DFT results

Sr3As4 [Fdd2] by r2SCAN with spin-orbit coupling => overall share of the conduction edge's spins on one axis in r2SCAN 100 %, valley splitting of the valence edge in r2SCAN 1 meV